harmonic transition-state theory on RPBE//rev-vdW-DF2 gives the reaction Ru(C6H6)(chd)* + O* → Ru(chd)* + cyclo[CH(O)CHCHCHCHCH]* on Ru(10-11) (chd: 1,3-cyclohexadiene) (remark: an adsorbate's ring lies on the surface, and has nearly left its metal; only an estimate, as no saddle converged) a lg(k$_{rev}$/s⁻¹) at 300 °C, site-normalised, unit coverages of -4.3.